Computed values

Hf2Lu2BS3 (P-3m1, no. 164); GGA-PBE; atomic volume 17.8 Å³ per atom
NiCo3Sc2 (R-3m, no. 166); r²SCAN; highest magnetic moment on any atom 1.56 μB; magnetisation μ_0M 0.45 T; magnitude of the spin polarization at the Fermi level 22 %; min(E_non-FM) − E_FM 22 meV per magnetic atom
Ag2Y3Li7P6 (P31m, no. 157); r²SCAN; net magnetic moment μ 0.00 Bohr magnetons per atom
Hg3Te2At2 (R-3m); r2SCAN+rVV10; ΔH_f -0.17 eV per atom